Computed values

sodium cobalt oxide (Na3CoO2) (space group P42/mnm), (100) face, 13.9 Å thick layer / LDA (remark: doubtful: it includes the strain energy of another functional's geometry) / surface energy γ: 0.61 J m⁻²
Y3Sc2InN6 (space group Cm), P substituting for N (next to 2 In, 3 Sc and 1 Y), 1 in 12 / r2SCAN / ΔE_sub: 2.05 eV
intermetallic NbIrNiZn (space group I-4m2), Pt_Ni center, 1 in every 8 substituted / r²SCAN+rVV10 (remark: doubtful: the average over energy may be far from the value at the Fermi level itself, and can even change the other way) / density of states within about 0.4 eV of the Fermi energy: 0.522 states/eV per atom
titanium niobium gallium antimonide (Ti7Nb3Ga3Sb3) (space group P-62m), Pb_Sb center, 1 in every 6 substituted / r2SCAN / density of states within about 0.4 eV of the Fermi energy: 0.753 states/eV per atom
(100)-oriented intermetallic EuZn2Sn2 surface (space group P4/nmm), 4.5 Å thick layer / HISS / maximum spin magnetic moment on a single atom: 7.004 μB
intermetallic ZrPt8 (space group I4/mmm) / EAM (force field) / mean atomic volume: 16.0 Å3/atom
intermetallic Ni7Al (space group Fm-3m), neutral V_Ni center (next to 12 Ni), 32 atoms per supercell / r2SCAN / density of states within about 0.4 eV of the Fermi energy: 0.934 states/eV per atom / near-E_F spin polarization: -64.59 % / net spin magnetic moment per cell: 15.78 μB / maximum spin magnetic moment on a single atom: 0.953 μB
YPtAg (space group P21/m) / HSE12+SOC / calculated band-gap energy: 0.00 eV
Ni3Cu5 (space group Cmmm) / HSEsol / calculated band-gap energy: 0.00 eV
Ba2SrAl2As4 (space group C2/m), (010) surface, 8.3 Å film / r2SCAN / ionization energy: 3.22 eV
Mn2Co2SiGe (space group P-6m2), (11-20) surface, 6.0 Å film / PBEsol / surface energy γ: 2.19 J m⁻²
PbSnO3 (space group R-3), (11-20) surface, 5.5 Å film / LDA / electron affinity χ: 3.76 eV
Al4GeSiO10 (space group Amm2), neutral V_O center (site 1 of 6), vs. pure elements, 48 atoms/cell / PBEsol / formation energy: 5.85 eV
(110)-oriented intermetallic RuAl8 surface (space group I4/mmm), 11.9 Å thick layer / LDA (remark: doubtful: it includes the strain energy of another functional's geometry) / surface energy γ: 1.30 J m⁻²
Ga2TeSe (space group Pnma), ultrathin sheet, layer count 2 / LDA (VWN) / electron band mass: 0.14 m_e
tantalum tungsten molybdenum silicide (Ta2W2MoSi10) (space group Fmm2), Sn_Ta center (site 1 of 2), 1 in every 6 substituted / mBEEF / density of states within about 0.4 eV of the Fermi energy: 0.175 states/eV per atom